DFT results

rev-vdW-DF2 gives MoO$_{2}$Br$_{2}$ adsorbed on Mo(110) with an B precoverage of 23.2 nm⁻² (cell cross-section 1.12 nm^2) a net Bader charge on the adsorbate of -0.03 e, a work function change on adsorption of -0.01 eV and a highest harmonic wavenumber of the adsorbate of 988 cm-1.
rev-vdW-DF2 gives CO adsorbed on the Si-terminated C54-TiSi$_{2}$(111) surface precovered with 13.2 Si atoms/nm² (cell cross-section 1.36 nm^2) (remark: the surface itself rearranges; the search may have missed a lower arrangement of the layer) a net Bader charge on the adsorbate of -2.45 e, a work function change on adsorption of -0.02 eV and a highest harmonic wavenumber of the adsorbate of 1006 cm-1.